{"compound": "PtSbSe", "space_group": "P213", "method": "PBEsol", "mean density of states in a window of roughly ±0.4 eV centred on EF [states/eV per atom]": 0.431, "Voigt–Reuss–Hill shear modulus [GPa]": 42.80, "Young's modulus E in the Hill approximation [GPa]": 114.2, "C11 [GPa]": 186.4, "C12 [GPa]": 79.42, "C44 [GPa]": 36.86}
{"compound": "Pd₁₁Sc₉", "space_group": "I4/m, No. 87", "system": "4 GPa", "method": "PBEsol", "mean density of states in a window of roughly ±0.4 eV centred on EF [states/eV per atom]": 0.625}
{"compound": "Ca₂Rh", "space_group": "Pnma, No. 62", "method": "PBEsol", "mean density of states in a window of roughly ±0.4 eV centred on EF [states/eV per atom]": 0.494, "Voigt–Reuss–Hill shear modulus [GPa]": 17.25, "Young's modulus E in the Hill approximation [GPa]": 46.26, "ΔE (vs. Fm3̄m phase) [meV/atom]": -85.24, "Voigt-Reuss-Hill Poisson ratio ν_VRH": 0.340, "polycrystalline longitudinal sound velocity [km s⁻¹]": 4.126}
{"compound": "Li₂O₃Ta", "space_group": "C2/m, No. 12", "system": "Imm2 atomic arrangement", "method": "PBEsol", "mean density of states in a window of roughly ±0.4 eV centred on EF [states/eV per atom]": 0.190, "configurational energy (C2/m ordering taken as zero) [meV/atom]": -19.32}
{"compound": "ZnCuAl4O8", "space_group": "F-43m", "system": "at 8 GPa", "method": "PBEsol+U", "mean density of states in a window of roughly ±0.4 eV centred on EF [states/eV per atom]": 0.206, "spin polarization ratio near the Fermi energy [%]": -95.83, "maximum site-projected spin moment [μB]": 0.554}
{"compound": "C₄Nb₆TaW", "space_group": "P3m1, No. 156", "system": "4 GPa", "method": "MS0", "mean density of states in a window of roughly ±0.4 eV centred on EF [states/eV per atom]": 0.386}
{"compound": "B₈CrV", "space_group": "Pmn2₁, No. 31", "system": "8 GPa", "method": "PBEsol", "mean density of states in a window of roughly ±0.4 eV centred on EF [states/eV per atom]": 0.235}
{"compound": "Al₃Pd₅", "space_group": "Cmmm, No. 65", "method": "PBEsol", "mean density of states in a window of roughly ±0.4 eV centred on EF [states/eV per atom]": 0.320}
{"compound": "Ba₂GeMg₆Si₂", "space_group": "Amm2, No. 38", "method": "r²SCAN-L", "mean density of states in a window of roughly ±0.4 eV centred on EF [states/eV per atom]": 0.373}
{"compound": "HfSe₆Te₂Zr₃", "space_group": "P3m1, No. 156", "system": "1.5 GPa", "method": "rev-vdW-DF2", "mean density of states in a window of roughly ±0.4 eV centred on EF [states/eV per atom]": 0.249}
{"compound": "As₂FePdSr", "space_group": "F222, No. 22", "method": "WC", "mean density of states in a window of roughly ±0.4 eV centred on EF [states/eV per atom]": 0.549, "maximum site-projected spin moment [μB]": 2.507}
{"compound": "ordered WTe₁.₇₅S₀.₂₅", "space_group": "Pm, No. 6", "system": "ε_biax = +1.5% in the (001) plane", "method": "TM", "mean density of states in a window of roughly ±0.4 eV centred on EF [states/eV per atom]": 0.290}
{"compound": "Al₈NbNi₂", "space_group": "Immm, No. 71", "system": "ε_biax = +4.5% in the (100) plane", "method": "LDA", "remark": "doubtful: the average over energy may be far from the value at the Fermi level itself, and can even change the other way", "mean density of states in a window of roughly ±0.4 eV centred on EF [states/eV per atom]": 0.326}
{"compound": "Mo₃NbSe₇Te", "space_group": "P3m1, No. 156", "system": "ε_biax = -2% in the (0001) plane", "method": "GFN1-xTB (tight binding)", "mean density of states in a window of roughly ±0.4 eV centred on EF [states/eV per atom]": 0.383, "strain energy [meV/atom]": 6.683, "average in-plane stress (σxx + σyy)/2 (tensile > 0) [GPa]": -2.833}
{"compound": "HfIn₅N₆", "space_group": "C2/m, No. 12", "method": "PBEsol", "mean density of states in a window of roughly ±0.4 eV centred on EF [states/eV per atom]": 0.196}
{"compound": "Ti4S6TeSe", "space_group": "P1", "system": "on the lattice of Mo4S6TeSe", "method": "LDA", "mean density of states in a window of roughly ±0.4 eV centred on EF [states/eV per atom]": 0.553}